| compound | symmetry | method | result |
|---|---|---|---|
| Sc₂HfGa₆ | P6/mmm, hexagonal | r2SCAN | resistivity times mean free path along worst axis 24.1 ×10⁻¹⁶ Ω m² |
| Mg2NiGe2 | C2/m | r2SCAN | states at the Fermi level per eV per atom of its element (Ni 3d) 0.41; states at the Fermi level per eV per atom of its element (Ge 4s) 0.032; states at the Fermi level per eV per atom of its element (Ge 4p) 0.39 |
| La₆Bi₃AsTe₂ | C2/m, monoclinic | r²SCAN+rVV10 | field gradient Vzz (As) -1.23 ×10²¹ V/m²; field gradient's asymmetry (As) 0.23; quadrupole coupling size (As) 9.22 MHz; highest NQR line (As) 4.65 MHz; field gradient Vzz (Te) -2.36 ×10²¹ V/m²; field gradient's asymmetry (Te) 0.17 |
| Rb₂PaS₃ | C2/m, monoclinic | HSE06 | calculated band gap 2.45 eV |
| Sr₂OIBr | C2/m, monoclinic | r²SCAN+rVV10 shifted to the HSE06 gap | onset of direct absorption at 1 per μm 4.99 eV; calculated onset above band gap 0.18 eV; onset of direct absorption at 10 per μm 5.74 eV; direct absorption at 589 nm 0.00 per μm; efficiency of an ideal solar cell 0.5 μm thick by direct absorption 0.0 % |
| Ba2MnS3F2 | Pnma | HSE06 | calculated band gap 0.76 eV |
| Eu3Si2S8 | R-3c | HSE06 | calculated band gap 0.00 eV |
| SrAg₂O₂ | I4₁/amd, tetragonal | r²SCAN shifted to the HSE06 gap | refractive index at 589 nm (across c) 2.41; refractive index at 589 nm (along c) 2.34 |